Computed values

* wurtzite AlN (P63mc), S on N's site, in its lowest form at each charge: DD-r²SCAN (remark: not checked against measurements) minimum eigenvalue of the elastic dipole tensor P(q = +1), electron chemical potential at the VBM (positive for a defect that expands the host) 13.7 eV, intermediate principal value of the elastic dipole tensor (positive = expansive) for charge state +1, Fermi level at the VBM 13.7 eV, largest eigenvalue of the defect force-dipole tensor at charge +1, with the Fermi level at the valence band edge (positive when the defect expands the lattice) 21.7 eV
* non-crystalline In-Ga oxide of metal composition In:Ga = 1:1, Ga atom (neighbours O at 1.87, 1.87 and 1.89 Å; H at 1.56 Å; nearest metal Ga at 3.18 Å; 1.56 Å from the defect) at interstitial H (charge -1; as H on metal; nearest metals Ga at 1.6 Å, Ga at 2.5 Å, Ga at 2.5 Å, In at 2.9 Å and Ga at 3.2 Å): r2SCAN meta-GGA (remark: such values missed their lab check; a learned potential made the glass; usually not the lowest form at this charge) ⁷¹Ga NMR quadrupolar coupling parameter C_Q -20.0 MHz, η (EFG) 0.31
* reaction of Rh(CH<sub>2</sub>CHCH<sub>2</sub>)(CO)<sub>2</sub> with HI to form RhI(CO)<sub>2</sub> and CH<sub>3</sub>CHCH<sub>2</sub> in the gas phase: CCSD(T)//ωB97X-D3(BJ) (remark: the same calculation in ωB97M-V missed its lab check on activation energies; its basis overbinds saddles with such heavy atoms, so the barrier is probably too low) TS enthalpy at 298 K relative to separated reactants (singlet pathway, step 2 of 2) 11.4 kJ/mol
* F adatom on free-standing monolayer h-BN: HSE06 hybrid DFT (remark: such sites, shapes and spins missed their lab check) net magnetic moment from spin at q = -1 0.0 μB, shortest F–B bond length, charge state -1 1.44 Å, net Bader charge of F in the -1 charge state -0.88 e